First-principles data

Formula  Symmetry  System  Method  Remark  Result
AlAuSr(0001)  P-6m2  -  r2SCAN  -  surface energy 0.82 J/m²
Ni15TiSi4  P4/mmm  -  r2SCAN  -  cell volume per atom 10.6 Å³ per atom
Rb4Sr2ZrNbO7N  Pc  -  r2SCAN+rVV10  -  K_0 74 GPa
Sc2S3  P21/m  -  r2SCAN+rVV10  -  cell volume per atom 21.0 Å³ per atom
Na2SiH6  P42/mnm  -  HSE06  -  theoretical minimum vertical gap between the valence and conduction bands 2.92 eV
Rb2BeSiO4  P63mc  -  r2SCAN  -  theoretical density 4.00 g/cc; E_compound − E_competing phases 64 meV/atom; cohesive energy 5.23 eV per atom
TiO  P-62m  -  r2SCAN+U  -  K_0 191 GPa
Mg4Fe8SiO32S7F8  P1  -  r2SCAN+U  -  formation energy -2.09 eV per atom
Sc9Sb3N8  P-3m1  -  r2SCAN  -  theoretical density 5.16 g/cc; E_compound − E_competing phases 72 meV/atom; cohesive energy 5.89 eV per atom; DOS(E_F) 0.13 per eV per atom
Ti14V8SiCH3Se42  R3  -  r2SCAN+rVV10  -  exfoliation energy per unit area 8.3 meV Å⁻²
CdPb2S3  Pnma  -  r2SCAN+rVV10  -  K_0 32 GPa
Mo3Mn2Ba3Cs2O20  I-4  -  r2SCAN  -  cell volume per atom 18.1 Å³ per atom
AlCu7  Fm-3m  -  r2SCAN  -  cell volume per atom 11.8 Å³ per atom
OsRuTa2(111)  Fm-3m  -  r2SCAN+rVV10  -  surface energy 2.86 J/m²
Pd3B2(11-23)  R-3c  -  r2SCAN  -  electron work function 5.22 eV
ilmenite-type TiZnO3(10-17)  -  -  r2SCAN  -  surface energy 0.84 J/m²
SnBe7Cu16SrSi7Te32  P-42m  -  r2SCANh  -  theoretical band-gap energy 0.76 eV
MgGaSiN3  P21  -  HSE06  -  magnetic moment per atom 0.00 Bohr magnetons per atom
CaLaN3  P4/nmm  -  r2SCAN  -  cell volume per atom 15.7 Å³ per atom
Y2La4O9  C2/m  no spin  r2SCAN  -  formation energy -3.72 eV per atom
Pt10Sc9  I4/m  -  r2SCAN  -  cell volume per atom 18.3 Å³ per atom
CrPb26Se27  I4/mmm  -  HSEsol  the magnetic order is undecided  magnetic moment per atom 0.07 Bohr magnetons per atom
Hf6Y5La2N15  C2/m  -  r2SCAN  -  formation energy -1.87 eV per atom
ZnCdCuTe3  Cm  -  r2SCAN+rVV10  -  formation energy -0.32 eV per atom